Calculations on the Zr_Hf-O_i associate in polar orthorhombic HfO2 in Pca21 with HSE (remark: shallow levels aren't counted) yield a lowest charge at which the defect is stable of -2 e.
With HSE, we obtain for the Zr_Sc-V_Sc associate in bixbyite Sc2O3 (remark: shallow levels aren't counted) a lowest charge at which the defect is stable of -2 e.